Calculated properties

When an O atom (bonded to 3 In and 1 Zn; 2.79 Å from the defect) at an O vacancy (charge 0; the missing O was bonded to 4 In; nearest metals In at 2.0 Å, In at 2.1 Å, In at 2.5 Å, In at 2.5 Å and Ga at 3.5 Å) in low-density a-InGaZnO4 (ρ = 5.53 g/cm³) is calculated with r2SCAN (remark: not checked against measurements; a learned potential made the glass; with the core hole its sign may differ), the initial-state O 1s core-level binding energy shift relative to the O average in the defect-free film is 0.10 eV and the initial-state oxygen 1s core-electron binding energy minus that of the same atom without the defect is 0.10 eV.
We ran r2SCAN on an O atom (bonded to 1 In and 2 Ga; 3.49 Å from the defect) at interstitial H (charge +1; as a hydroxyl; nearest metals Zn at 2.4 Å, Ga at 2.5 Å, In at 2.6 Å, In at 2.9 Å and Ga at 3.0 Å) in amorphous InGaZnO_x (In/Ga/Zn molar ratio 3/2/1) (remark: not checked against measurements; a learned potential made the glass; without the cell's charged background, about 0.2 eV higher per unit of positive charge; with the core hole its sign may differ) and found that its initial-state O 1s core-level binding energy shift relative to the O average in the defect-free film is 0.05 eV and its initial-state oxygen 1s core-electron binding energy minus that of the same atom without the defect is 0.30 eV.